{"formula": "the reaction SiCl2I2* → SiClI2* + Cl* on Si-terminated C54-TiSi2(111)", "xc": "rev-vdW-DF2", "Cl–Si distance in the transition state, breaking bond [Å]": 2.28, "imaginary frequency of the transition state (magnitude, rigid slab) [1/cm]": 84, "net Bader charge of the adsorbate at the transition state [e]": -0.38, "ZPE(TS) − ZPE(reactant state) [eV]": -0.03}
{"formula": "dissociation of adsorbed SiHCl₂ into SiHCl* and Cl* on Si-terminated NiSi₂(111)", "xc": "rev-vdW-DF2", "Cl–Si distance in the transition state, breaking bond [Å]": 2.28, "imaginary frequency of the transition state (magnitude, rigid slab) [1/cm]": 78, "net Bader charge of the adsorbate at the transition state [e]": -0.15, "ZPE(TS) − ZPE(reactant state) [eV]": -0.02}
{"formula": "cyclo[CH(SiCl)CHCHCHCH]* → cyclo[CH(Si)CHCHCHCH]* + Cl* on Si-terminated IrSi(011) (b < a < c)", "xc": "rev-vdW-DF2", "remark": "the saddle is mainly another motion than the bond's breaking", "Cl–Si distance in the transition state, breaking bond [Å]": 2.30, "imaginary frequency of the transition state (magnitude, rigid slab) [1/cm]": 30, "net Bader charge of the adsorbate at the transition state [e]": 0.12, "ZPE(TS) − ZPE(reactant state) [eV]": -0.05}
{"formula": "dissociation of adsorbed SiBr₂Cl into SiBr₂* and Cl* on Si-terminated t-WSi₂(112) (tetragonal)", "xc": "rev-vdW-DF2", "Cl–Si distance in the transition state, breaking bond [Å]": 2.54, "imaginary frequency of the transition state (magnitude, rigid slab) [1/cm]": 6, "net Bader charge of the adsorbate at the transition state [e]": -0.64, "ZPE(TS) − ZPE(reactant state) [eV]": -0.02}